DFT results

GGA-PBE run on WRuO₄ in Cmmm, (010) facet, film thickness 13.7 Å finished: work function φ = 5.39 eV
r²SCAN run on TiMoN₂O₂ in C2/m, (001) facet, film thickness 18.9 Å (remark: doubtful: it includes the strain energy of another functional's geometry) finished: E_surf = 0.71 J/m2